Simulation summary

Calculations on Hf4Ni7Ge6 (Im-3m) (+3% biaxial strain in the (001) plane) with SevenNet-0 (machine-learned potential) yield a volume of 14.8 Å³/atom.
Calculations on potassium palladium lead oxide (K2PdPbO4) (I-4m2, #119) with DFT-PBEsol yield a volume of 14.8 Å³/atom.